First-principles data

DFT-r2SCAN run on amorphous In-Ga oxide (In:Ga = 2:1), In atom (bonded to 5 O; to 6 O without the defect; 2.52 Å from the defect) at an O vacancy (charge +2; the missing O was bonded to 2 In and 1 Ga; nearest metals Ga at 2.0 Å, In at 2.0 Å, In at 2.5 Å, In at 3.4 Å and In at 3.4 Å) (remark: such values missed their lab check, which had only other elements; a learned potential made the glass) finished: nuclear quadrupole interaction constant C_Q(¹¹⁵In) = 285 MHz, ηQ = 0.76
LAK on r2SCAN geometries run on amorphous InZnO_x (In/Zn = 2/1), In atom (bonded to 5 O; 3.78 Å from the defect) at an O vacancy (charge +2; the missing O was bonded to 1 In and 3 Zn; nearest metals Zn at 1.8 Å, Zn at 2.0 Å, In at 2.7 Å, Zn at 2.7 Å and In at 3.3 Å) (remark: such values missed their lab check, which had only other elements; a learned potential made the glass) finished: nuclear quadrupole interaction constant C_Q(¹¹⁵In) = -298 MHz